First-principles data

LaAg5 [P6/mmm], Cu substituting for Ag (6-fold site), 1 in 30 / DFT (r2SCAN) / unit cell dimension a: 5.593 Å / length of lattice vector c: 4.665 Å / ⟨d⟩ from the doped site to its 6 NNs: 2.757 Å / relative change in volume per atom: -0.836 %
RhCoNiAl3 [P3m1, No. 156], In-for-Al substitution (next to 6 Al, 3 Co, 2 Ni and 3 Rh), dopant: In, 16.7% / DFT-PBEsol / unit cell dimension a: 4.138 Å / length of lattice vector c: 5.159 Å / ⟨d⟩ from the doped site to its 14 NNs: 2.789 Å / relative change in volume per atom: 4.967 %
ZrHgS2 [R-3m] / DFT-PBEsol / unit cell dimension a: 3.579 Å / length of lattice vector c: 25.36 Å
Sc4PdNi2Cu [R-3m, No. 166] / DFT (r2SCAN) / unit cell dimension a: 4.536 Å / length of lattice vector c: 22.24 Å
La5Rh2In [Fmmm, No. 69] / DFT-PBEsol / unit cell dimension a: 11.26 Å / lattice constant b: 11.27 Å / length of lattice vector c: 14.01 Å
NaGdSe2 [R-3m, No. 166], S-for-Se substitution, dopant: S, 25% / DFT-PBEsol / unit cell dimension a: 4.092 Å / length of lattice vector c: 20.40 Å / ⟨d⟩ from the doped site to its 6 NNs: 2.860 Å / relative change in volume per atom: -2.908 %
TeAsCl, O-for-Cl substitution in a sheet, on 1 of 12 sublattice sites / DFT-PBEsol / unit cell dimension a: 3.837 Å / thickness excluding van der Waals radii: 3.408 Å / ⟨d⟩ from the doped site to its 3 NNs: 2.209 Å / change in the in-plane area per atom: -1.004 %
La2CN3Cl [Cmmm, No. 65], S-for-Cl substitution, on 1 of 4 sublattice sites / DFT (r2SCAN) / unit cell dimension a: 9.529 Å / lattice constant b: 13.46 Å / length of lattice vector c: 3.952 Å / ⟨d⟩ from the doped site to its 22 NNs: 3.607 Å / relative change in volume per atom: -0.796 %
Mo5Si3 [C2/c] / DFT (r2SCAN) / unit cell dimension a: 10.81 Å / lattice constant b: 9.643 Å / length of lattice vector c: 4.893 Å
USbTe [P4/nmm, No. 129], Re-for-U substitution, on 1 of 8 sublattice sites / DFT-PBEsol / unit cell dimension a: 4.231 Å / length of lattice vector c: 8.843 Å / ⟨d⟩ from the doped site to its 9 NNs: 3.159 Å / relative change in volume per atom: -0.633 %
HfIr3Ge4 [Pm, No. 6] / DFT (r2SCAN) / unit cell dimension a: 5.675 Å / lattice constant b: 3.791 Å / length of lattice vector c: 6.185 Å / mass density: 13.05 g cm⁻³ / mean NN distance: 2.495 Å / mean bond length at the Hf site for 10-fold coordination: 2.810 Å
In2Ga3Al3Sb8 [P1, No. 1], Te-for-Sb substitution (site 6 of 8), on 1 of 16 sublattice sites / DFT (r2SCAN) / unit cell dimension a: 4.429 Å / lattice constant b: 7.699 Å / length of lattice vector c: 15.16 Å / ⟨d⟩ from the doped site to its 4 NNs: 2.824 Å / relative change in volume per atom: 0.933 %
W [Pm-3n], Li substituting for W (12-fold site), 1 in 32 / DFT (r2SCAN) / unit cell dimension a: 5.039 Å / ⟨d⟩ from the doped site to its 12 NNs: 2.793 Å / relative change in volume per atom: -0.796 %
Tb2NiAs2 [P6_3/mmc, No. 194] / DFT-PBEsol / unit cell dimension a: 4.058 Å / length of lattice vector c: 14.01 Å
bunsenite (NiO), In-for-Ni substitution, on 1 of 16 sublattice sites / DFT (r2SCAN) (remark: not the ground state) / unit cell dimension a: 4.224 Å / ⟨d⟩ from the doped site to its 6 NNs: 2.156 Å / relative change in volume per atom: 2.554 %
Ag5In3 [Cmmm, No. 65] / DFT (r2SCAN) / unit cell dimension a: 8.291 Å / lattice constant b: 8.578 Å / length of lattice vector c: 4.332 Å
La2RhPdGe4 [Amm2, No. 38] / DFT (r2SCAN) / unit cell dimension a: 4.395 Å / lattice constant b: 4.394 Å / length of lattice vector c: 17.31 Å / mass density: 7.726 g cm⁻³ / mean NN distance: 2.666 Å / shortest nearest-neighbor distance: 2.426 Å
Ga2AlSb3 [Cm, No. 8], Si-for-Al substitution (site 2 of 2), dopant: Si, 16.7% / DFT (r2SCAN) / unit cell dimension a: 19.01 Å / lattice constant b: 4.350 Å / length of lattice vector c: 8.721 Å / ⟨d⟩ from the doped site to its 4 NNs: 2.638 Å / relative change in volume per atom: 0.497 %
beta-Li3PO4, Br-for-O substitution (site 3 of 3), on 1 of 16 sublattice sites / hybrid DFT (HSE06) / unit cell dimension a: 6.245 Å / lattice constant b: 5.205 Å / length of lattice vector c: 5.132 Å / avg. dopant–NN distance: 2.260 Å / relative change in volume per atom: 8.353 %
In3P2As [P-4m2, No. 115], Ga-for-In substitution (site 2 of 3), on 1 of 24 sublattice sites / DFT (r2SCAN) / unit cell dimension a: 4.213 Å / length of lattice vector c: 17.84 Å / ⟨d⟩ from the doped site to its 4 NNs: 2.449 Å / relative change in volume per atom: -0.937 %
CaCu4In [F-43m] / DFT (r2SCAN) / unit cell dimension a: 7.187 Å
Fe12PtPd3 [Im-3m, No. 229], Au-for-Pd substitution, on 1 of 6 sublattice sites / DFT-PBEsol / unit cell dimension a: 7.355 Å / ⟨d⟩ from the doped site to its 12 NNs: 2.618 Å / relative change in volume per atom: 0.399 %
HfV2B6 [P-31m, No. 162], Al-for-B substitution, on 1 of 18 sublattice sites / DFT (r2SCAN) / unit cell dimension a: 5.373 Å / length of lattice vector c: 3.227 Å / ⟨d⟩ from the doped site to its 3 NNs: 1.981 Å / relative change in volume per atom: 4.694 %
W2MoSiC4 [P3m1], Ge substituting for C (next to 3 Mo and 1 W), 1 in 16 / DFT (r2SCAN) / unit cell dimension a: 3.148 Å / length of lattice vector c: 11.64 Å / ⟨d⟩ from the doped site to its 4 NNs: 2.522 Å / relative change in volume per atom: 3.009 %
ordered Sn0.125Ge0.875 [Pm, No. 6] / DFT (r2SCAN) / unit cell dimension a: 7.088 Å / lattice constant b: 4.086 Å / length of lattice vector c: 13.43 Å / interaxial angle β in the conventional cell: 90.01 deg
Sn3PtS6Se2 [P3m1, No. 156], Sb-for-Se substitution (next to 3 Pt), on 1 of 6 sublattice sites / r²SCAN+D3(BJ) / unit cell dimension a: 3.690 Å / length of lattice vector c: 23.36 Å / ⟨d⟩ from the doped site to its 3 NNs: 2.621 Å / relative change in volume per atom: 0.516 %
C40 TaSi2 [P6_422, No. 181], Sb-for-Ta substitution, dopant: Sb, 11.1% / DFT (r2SCAN) / unit cell dimension a: 4.802 Å / length of lattice vector c: 6.677 Å / ⟨d⟩ from the doped site to its 10 NNs: 2.831 Å / relative change in volume per atom: 3.078 %
MoRu5 [Amm2], W substituting for Mo, 1 in 6 / DFT (r2SCAN) / unit cell dimension a: 4.303 Å / lattice constant b: 2.726 Å / length of lattice vector c: 14.16 Å / ⟨d⟩ from the doped site to its 12 NNs: 2.706 Å / relative change in volume per atom: 0.077 %
Ti10Ga3As3 [P-62m, No. 189] / DFT (r2SCAN) / unit cell dimension a: 7.546 Å / length of lattice vector c: 5.186 Å
Au3In5Sn, (010)-oriented slab, roughly 14 Å in thickness, corresponding to a {110} face of the cubic parent / DFT-PBEsol / unit cell dimension a: 4.624 Å / lattice constant b: 6.606 Å / mean NN distance: 2.823 Å / thickness excluding van der Waals radii: 11.96 Å
MgCd2ZnS4 [R3m, No. 160] / hybrid DFT (HSE06) / unit cell dimension a: 4.036 Å / length of lattice vector c: 39.78 Å / mass density: 3.931 g cm⁻³ / mean NN distance: 2.446 Å / shortest nearest-neighbor distance: 2.347 Å
B2 CoSi / DFT-PBEsol / unit cell dimension a: 2.755 Å